Calculated properties

[TASK] interstitial H near the nitrided SiO₂/4H-SiC(11-20) interface, depth of 1.4 Å in amorphous SiO₂ from interface 1, 1 N neighbor(s) in charge state +1, 1 Si neighbor(s) in charge state -1 (remark: one site in one model; its depth differs with its charge; the same calculation in HSE06 missed its lab check): Fermi level above the 4H-SiC VBM at which charge states +1 and -1 have equal formation energy = 2.30 eV